compound, symmetry, system, theory, remark, electron affinity [eV]
ZrTi3Se8, R-3m, "sheet, 2 layers", HSE06+D3(BJ), doubtful, 5.30
ordered Mg0.5Zn0.5S, Pnma, "(010) surface plane, film thickness 3.7 Å", r²SCAN+D3(BJ)-ATM, "doubtful: the cells may differ in a second way, such as a distortion that only some of them made, so their differences needn't come from the stated change", 2.90